dissociation of aqueous [Cu(OH)(H2O)] into H⁺ and [Cu(OH)2]⁻ / LC-ωPBE-D3(BJ)/SMD//B3LYP-D4 with no outer waters and a literature proton hydration energy (remark: the same calculation in ωB97M-V/SMD missed its lab check; the method's mean absolute error on like measurements is 4.1 log units) / pKa value at 25 °C: 11.0